Compound; Symmetry; Case; Theory; Result; observed
InPt3As5; Iba2; -; r²SCAN+rVV10; "density 10.74 g/cm^3; decomposition energy (negative if stable) 49 meV/atom; atomisation energy per atom 4.58 eV per atom; DOS at the Fermi level 0.12 per eV per atom"; -
VAg2Cs4PS8; P-1; -; HSE06; "density 3.41 g/cm^3; decomposition energy (negative if stable) -6 meV/atom"; -
In2C; P2/m; -; r2SCAN; "density 6.28 g/cm^3; atomisation energy per atom 4.12 eV per atom; DOS at the Fermi level 0.31 per eV per atom"; -
ZnBiLaO4; Pca2_1; -; r²SCAN+rVV10; "density 7.49 g/cm^3; decomposition energy (negative if stable) 61 meV/atom; atomisation energy per atom 5.10 eV per atom"; -
Sc6CoCu5O13; Amm2; -; r²SCAN+U; "density 4.56 g/cm^3; decomposition energy (negative if stable) 39 meV/atom"; -
Ag2W5Mg3; P4/nmm; -; r2SCAN; "density 11.59 g/cm^3; decomposition energy (negative if stable) 37 meV/atom; atomisation energy per atom 5.12 eV per atom; DOS at the Fermi level 0.36 per eV per atom"; -
TcZn2O4; C222_1; -; r2SCAN; "density 6.35 g/cm^3; decomposition energy (negative if stable) 19 meV/atom; atomisation energy per atom 4.57 eV per atom"; -
Nb2TaC3; P6_3/mmc; no spin; r2SCAN; "density 9.96 g/cm^3; atomisation energy per atom 7.94 eV per atom; DOS at the Fermi level 0.251 per eV per atom"; -
β-AlCuO2; -; -; r2SCAN; "density 4.63 g/cm^3; atomisation energy per atom 5.38 eV per atom"; AlCuO2 (rhombohedral, R-3m): density 5.104 g/cm³ (X-ray)
MoTe; P63/m; -; r²SCAN+rVV10; "density 6.83 g/cm^3; decomposition energy (negative if stable) 14 meV/atom; atomisation energy per atom 4.49 eV per atom; DOS at the Fermi level 0.43 per eV per atom"; -
Ba2O3; P4/nmm; -; r2SCAN; "density 5.79 g/cm^3; decomposition energy (negative if stable) 6 meV/atom; atomisation energy per atom 4.87 eV per atom"; -
Ti5Te6; P-3m1; -; r²SCAN+rVV10; "density 6.38 g/cm^3; decomposition energy (negative if stable) 19 meV/atom; atomisation energy per atom 4.44 eV per atom; DOS at the Fermi level 0.56 per eV per atom"; -